Calculated properties

r-TiO₂ (rutile phase) ((100) film strained 25% of the way to the lattice of WO2, space group C2, the ideal rutile cell's axes) was studied in DFT-PBEsol (remark: not checked against measurements; its symmetry isn't settled; undoped rutile TiO2 comes out much too soft), where its mean Ti polar displacement ⟨ua⟩ equals 0.000 angstrom, its average polar shift of Ti in the b direction equals 0.000 angstrom, its average polar displacement of Ti along c equals 0.000 angstrom and its P_ion (formal charges) equals 0.0 μC cm⁻². perovskite BaTiO₃ with 1 Ti replaced by Ge in a supercell of 8 formula units (SG R3m, σij = 0, pseudocubic a ≤ b ≤ c) was studied in DFT-PBEsol (remark: not checked against measurements; includes local shifts around the defects), where its mean Ti polar displacement ⟨ua⟩ equals 0.079 angstrom, its average polar shift of Ti in the b direction equals 0.079 angstrom and its average polar displacement of Ti along c equals 0.079 angstrom. La/Al co-doped SrTiO₃ perovskite (1 La replacing Sr and 1 Al replacing Ti per 4 f.u.) (configuration: lowest energy found, film orientation: (001), biaxial strain: +1%, space group: P1, axes: pseudocubic with a ≤ b) was studied in r²SCAN+rVV10 (remark: not checked against measurements; for one orientation of the dopants; omits the quantum motion that keeps real SrTiO3 non-polar; includes local shifts around the defects), where its mean Ti polar displacement ⟨ua⟩ equals 0.028 angstrom, its average polar shift of Ti in the b direction equals 0.006 angstrom and its average polar displacement of Ti along c equals 0.007 angstrom. anatase TiO₂:Zr (4 Zr_Ti per 8 f.u.) (SQS, no configurational averaging, zero stress, space group: P21, axes: ideal anatase cell, a ≤ b) was studied in r²SCAN+rVV10 (remark: not checked against measurements; functionals disagree on how polar it is; includes local shifts around the defects), where its mean Ti polar displacement ⟨ua⟩ equals 0.029 angstrom, its average polar shift of Ti in the b direction equals 0.029 angstrom and its average polar displacement of Ti along c equals 0.000 angstrom. Bi-substituted rutile TiO₂ with interstitial hydrogen (8-f.u. supercell, 1 Bi_Ti, 1 H_i) (lowest-energy configuration in the search, zero-stress geometry, symmetry P1, a ≤ b along the parent rutile axes) was studied in DFT (LDA) (remark: not checked against measurements; undoped rutile TiO2 comes out much too soft; includes local shifts around the defects), where its mean Ti polar displacement ⟨ua⟩ equals 0.075 angstrom, its average polar shift of Ti in the b direction equals 0.053 angstrom and its average polar displacement of Ti along c equals 0.005 angstrom. Within DFT-PBEsol, r-TiO₂ (rutile phase) ((100) film strained 25% of the way to the lattice of RuO2, space group Pnn2, the ideal rutile cell's axes) (remark: not checked against measurements; functionals disagree on whether it's polar; undoped rutile TiO2 comes out much too soft) is found to have a mean Ti polar displacement ⟨ua⟩ of 0.000 angstrom, an average polar shift of Ti in the b direction of 0.000 angstrom and an average polar displacement of Ti along c of 0.067 angstrom. Within r²SCAN+rVV10, the perovskite polymorph of SrTiO₃ ((111) film clamped to the lattice of SrRuO3, space group Cc, pseudocubic axes a ≤ b ≤ c) (remark: not checked against measurements; functionals disagree on whether it's polar; omits the quantum motion that keeps real SrTiO3 non-polar) is found to have a mean Ti polar displacement ⟨ua⟩ of 0.040 angstrom, an average polar shift of Ti in the b direction of 0.039 angstrom and an average polar displacement of Ti along c of 0.039 angstrom. Within DFT (LDA), the Sr₄Ti₃O₁₀ member of the Ruddlesden-Popper homologous series ((001) film at +3% biaxial strain, space group Aea2, the ideal Ruddlesden-Popper cell's axes a ≤ b) (remark: not checked against measurements; the Ruddlesden-Popper cell can't hold tilts that may lower it) is found to have a mean Ti polar displacement ⟨ua⟩ of 0.111 angstrom, an average polar shift of Ti in the b direction of 0.111 angstrom and an average polar displacement of Ti along c of 0.000 angstrom. Within DFT (LDA), rutile TiO2 with 1 In for Ti and 1 Sb for Ti in 8 formula units (lowest arrangement found, stress-free, space group Cm, the ideal rutile cell's axes a ≤ b) (remark: not checked against measurements; undoped rutile TiO2 comes out much too soft; includes local shifts around the defects) is found to have a mean Ti polar displacement ⟨ua⟩ of 0.032 angstrom, an average polar shift of Ti in the b direction of 0.032 angstrom and an average polar displacement of Ti along c of 0.055 angstrom. Y/Al co-doped CaTiO₃ perovskite (6 Y replacing Ca and 6 Al replacing Ti per 8 f.u.) (one quasirandom cell at its zero-stress lattice parameters, Pm space group, pseudocubic axes ordered a ≤ b ≤ c) was studied in DFT (LDA) (remark: not checked against measurements; the perovskite cell's tilts and polarity may come from its cation order; includes local shifts around the defects), where its mean Ti polar displacement ⟨ua⟩ equals 0.000 angstrom, its average polar shift of Ti in the b direction equals 0.044 angstrom, its average polar displacement of Ti along c equals 0.037 angstrom and its P_ion (formal charges) equals 1.0 μC cm⁻². a (111) superlattice of perovskite SrTiO3 and CaZrO3 (2 and 2 cation planes in turn, stress-free, space group R3, pseudocubic axes a ≤ b ≤ c) was studied in DFT (LDA) (remark: not checked against measurements; omits the quantum motion that keeps real SrTiO3 non-polar), where its mean Ti polar displacement ⟨ua⟩ equals 0.099 angstrom, its average polar shift of Ti in the b direction equals 0.099 angstrom and its average polar displacement of Ti along c equals 0.099 angstrom. Within DFT (LDA), Al-substituted rutile TiO₂ (8-f.u. supercell, 2 Al_Ti, 1 oxygen vacancy) (most stable candidate in the search, +1% biaxially strained (101) layer with P1 symmetry, rutile prototype axes) (remark: not checked against measurements; undoped rutile TiO2 comes out much too soft; includes local shifts around the defects) is found to have a mean Ti polar displacement ⟨ua⟩ of 0.039 angstrom, an average polar shift of Ti in the b direction of 0.039 angstrom, an average polar displacement of Ti along c of 0.041 angstrom and a P_ion (formal charges) of 12.7 μC cm⁻². Within DFT-PBEsol, rutile TiO2 with 2 Nd for Ti and 1 O vacancy in 12 formula units (lowest arrangement found, stress-free, space group P1, the ideal rutile cell's axes a ≤ b) (remark: not checked against measurements; the rutile cell is partly reconstructed; the rutile cell can't hold a distortion that may lower it; an anion lies between two sites, so this means little; undoped rutile TiO2 comes out much too soft; includes local shifts around the defects) is found to have a mean Ti polar displacement ⟨ua⟩ of 0.087 angstrom, an average polar shift of Ti in the b direction of 0.073 angstrom and an average polar displacement of Ti along c of 0.014 angstrom. an anatase cell of 8 TiO₂ units with strontium replacing 1 of the titanium atoms and 2 H in the interstices (energetically preferred among sampled configurations, mechanically free, P2 structure, axes a ≤ b of the anatase parent cell) was studied in r²SCAN+rVV10 (remark: not checked against measurements; includes local shifts around the defects), where its mean Ti polar displacement ⟨ua⟩ equals 0.029 angstrom, its average polar shift of Ti in the b direction equals 0.029 angstrom, its average polar displacement of Ti along c equals 0.000 angstrom and its P_ion (formal charges) equals 3.4 μC cm⁻². Within DFT (LDA), perovskite SrTiO₃ with 4 Sr replaced by Ca in a supercell of 8 formula units ((110) layer, ε_biaxial = +2%, one quasi-random configuration, SG P1, pseudocubic setting with a ≤ b) (remark: not checked against measurements; the perovskite cell's tilts and polarity may come from its cation order; for one orientation of the dopants; omits the quantum motion that keeps real SrTiO3 non-polar; includes local shifts around the defects) is found to have a mean Ti polar displacement ⟨ua⟩ of 0.042 angstrom, an average polar shift of Ti in the b direction of 0.140 angstrom and an average polar displacement of Ti along c of 0.044 angstrom. rutile TiO2 with 1 Ca for Ti and 2 F for O in 16 formula units (lowest arrangement found, stress-free, space group P1, the ideal rutile cell's axes a ≤ b) was studied in DFT-PBEsol (remark: not checked against measurements; the rutile cell can't hold a distortion that may lower it; undoped rutile TiO2 comes out much too soft; includes local shifts around the defects), where its mean Ti polar displacement ⟨ua⟩ equals 0.022 angstrom, its average polar shift of Ti in the b direction equals 0.014 angstrom, its average polar displacement of Ti along c equals 0.006 angstrom and its P_ion (formal charges) equals 4.9 μC cm⁻². Within DFT-PBEsol, a (100) superlattice of rutile TiO2 and ZrO2 (1 and 3 cation planes in turn, stress-free, space group P2, the ideal rutile cell's axes) (remark: not checked against measurements; undoped rutile TiO2 comes out much too soft) is found to have a mean Ti polar displacement ⟨ua⟩ of 0.000 angstrom, an average polar shift of Ti in the b direction of 0.000 angstrom and an average polar displacement of Ti along c of 0.293 angstrom. perovskite BaTiO3 ((001) film at -1% biaxial strain, space group P4mm, pseudocubic axes a ≤ b) was studied in DFT (LDA) (remark: not checked against measurements; functionals give different space groups), where its mean Ti polar displacement ⟨ua⟩ equals 0.000 angstrom, its average polar shift of Ti in the b direction equals 0.000 angstrom and its average polar displacement of Ti along c equals 0.131 angstrom. anatase TiO₂:La,Ta (1 La and 1 Ta at Ti sites, 8-formula-unit cell) (energetically preferred among sampled configurations, mechanically free, P1 structure, axes a ≤ b of the anatase parent cell) was studied in DFT (LDA) (remark: not checked against measurements; includes local shifts around the defects), where its mean Ti polar displacement ⟨ua⟩ equals 0.029 angstrom, its average polar shift of Ti in the b direction equals 0.014 angstrom and its average polar displacement of Ti along c equals 0.083 angstrom. rutile TiO2 ((100) film strained 50% of the way to the lattice of SnO2, space group Pnn2, the ideal rutile cell's axes) was studied in DFT (LDA) (remark: not checked against measurements; undoped rutile TiO2 comes out much too soft), where its mean Ti polar displacement ⟨ua⟩ equals 0.000 angstrom, its average polar shift of Ti in the b direction equals 0.000 angstrom and its average polar displacement of Ti along c equals 0.155 angstrom. Within DFT (LDA), rutile TiO2 with 1 Si for Ti in 8 formula units ((101) film clamped to the lattice of MoO2, space group P1, the ideal rutile cell's axes) (remark: not checked against measurements; undoped rutile TiO2 comes out much too soft; includes local shifts around the defects) is found to have a mean Ti polar displacement ⟨ua⟩ of 0.017 angstrom, an average polar shift of Ti in the b direction of 0.008 angstrom and an average polar displacement of Ti along c of 0.007 angstrom. TiO₂ in the rutile structure with Ti partially replaced by Al and Ta (1 and 1, respectively, in 8 formula units) (epitaxial (001) film at a biaxial strain of 0%, most stable of the arrangements tested, Cm phase, in the ideal rutile frame with a ≤ b) was studied in DFT-PBEsol (remark: not checked against measurements; undoped rutile TiO2 comes out much too soft; includes local shifts around the defects), where its mean Ti polar displacement ⟨ua⟩ equals 0.024 angstrom, its average polar shift of Ti in the b direction equals 0.024 angstrom and its average polar displacement of Ti along c equals 0.036 angstrom. Within r²SCAN+rVV10, Sc-substituted rutile TiO₂ (16-f.u. supercell, 2 Sc_Ti, 1 oxygen vacancy) (lowest-energy configuration in the search, zero-stress geometry, symmetry P1, a ≤ b along the parent rutile axes) (remark: not checked against measurements; the rutile cell can't hold a distortion that may lower it; undoped rutile TiO2 comes out much too soft; includes local shifts around the defects) is found to have a mean Ti polar displacement ⟨ua⟩ of 0.035 angstrom, an average polar shift of Ti in the b direction of 0.036 angstrom and an average polar displacement of Ti along c of 0.005 angstrom. Within DFT (LDA), perovskite SrTiO3 with 4 Ba for Sr in 8 formula units (one quasi-random cell, (001) film at 0% biaxial strain, space group Cc, pseudocubic axes a ≤ b) (remark: not checked against measurements; for one orientation of the dopants; omits the quantum motion that keeps real SrTiO3 non-polar; includes local shifts around the defects) is found to have a mean Ti polar displacement ⟨ua⟩ of 0.048 angstrom, an average polar shift of Ti in the b direction of 0.048 angstrom and an average polar displacement of Ti along c of 0.052 angstrom. Within DFT (LDA), perovskite SrTiO₃ with 6 Ti replaced by Hf in a supercell of 8 formula units (one special quasirandom structure, stress-free, space group P21, pseudo-cubic axes ordered a ≤ b ≤ c) (remark: not checked against measurements; omits the quantum motion that keeps real SrTiO3 non-polar; includes local shifts around the defects) is found to have a mean Ti polar displacement ⟨ua⟩ of 0.000 angstrom, an average polar shift of Ti in the b direction of 0.000 angstrom and an average polar displacement of Ti along c of 0.119 angstrom. Within r²SCAN+rVV10, the perovskite polymorph of SrTiO₃ ((111) film at +2% biaxial strain, space group Cc, pseudocubic axes a ≤ b ≤ c) (remark: not checked against measurements; functionals give different space groups; omits the quantum motion that keeps real SrTiO3 non-polar) is found to have a mean Ti polar displacement ⟨ua⟩ of 0.092 angstrom, an average polar shift of Ti in the b direction of 0.075 angstrom and an average polar displacement of Ti along c of 0.073 angstrom. La/N co-doped SrTiO₃ perovskite (1 La replacing Sr and 1 N replacing O per 4 f.u.) (minimum-energy configuration among those sampled, fully optimized, P1 symmetry, a ≤ b ≤ c in pseudocubic notation) was studied in DFT-PBEsol (remark: not checked against measurements; omits the quantum motion that keeps real SrTiO3 non-polar; includes local shifts around the defects), where its mean Ti polar displacement ⟨ua⟩ equals 0.021 angstrom, its average polar shift of Ti in the b direction equals 0.045 angstrom and its average polar displacement of Ti along c equals 0.031 angstrom. the 16-formula-unit anatase TiO₂ cell containing 2 In_Ti and 1 oxygen vacancy (V_O) (minimum-energy configuration among those sampled, fully optimized, Pm symmetry, axes as in undistorted anatase, ordered a ≤ b) was studied in r²SCAN+rVV10 (remark: not checked against measurements; includes local shifts around the defects), where its mean Ti polar displacement ⟨ua⟩ equals 0.014 angstrom, its average polar shift of Ti in the b direction equals 0.000 angstrom, its average polar displacement of Ti along c equals 0.025 angstrom and its P_ion (formal charges) equals 4.2 μC cm⁻². Within r²SCAN+rVV10, a rutile-type TiO₂–HfO₂ superlattice with (100) interfaces (P2 structure, 3/3 cation layers per period, no external stress, axes as in undistorted rutile) (remark: not checked against measurements; undoped rutile TiO2 comes out much too soft) is found to have a mean Ti polar displacement ⟨ua⟩ of 0.000 angstrom, an average polar shift of Ti in the b direction of 0.000 angstrom and an average polar displacement of Ti along c of 0.199 angstrom. a perovskite SrTiO₃ supercell of 4 formula units with 1 Ti replaced by Ga and another 1 by Nb (minimum-energy configuration among those sampled, fully optimized, P4 symmetry, a ≤ b ≤ c in pseudocubic notation) was studied in DFT-PBEsol (remark: not checked against measurements; functionals disagree on whether it's polar; omits the quantum motion that keeps real SrTiO3 non-polar; includes local shifts around the defects), where its mean Ti polar displacement ⟨ua⟩ equals 0.000 angstrom, its average polar shift of Ti in the b direction equals 0.000 angstrom and its average polar displacement of Ti along c equals 0.060 angstrom. perovskite BaTiO3 with 1 Ga for Ti and 1 F for O in 8 formula units (lowest arrangement found, stress-free, space group Cm, pseudocubic axes a ≤ b ≤ c) was studied in DFT-PBEsol (remark: not checked against measurements; includes local shifts around the defects), where its mean Ti polar displacement ⟨ua⟩ equals 0.047 angstrom, its average polar shift of Ti in the b direction equals 0.047 angstrom and its average polar displacement of Ti along c equals 0.154 angstrom. Within DFT-PBEsol, perovskite SrTiO₃ with 1 Sr replaced by Ba in a supercell of 4 formula units ((001) film at -2% biaxial strain, space group Cmm2, pseudocubic axes a ≤ b) (remark: not checked against measurements; for one orientation of the dopants; omits the quantum motion that keeps real SrTiO3 non-polar; includes local shifts around the defects) is found to have a mean Ti polar displacement ⟨ua⟩ of 0.000 angstrom, an average polar shift of Ti in the b direction of 0.000 angstrom and an average polar displacement of Ti along c of 0.152 angstrom.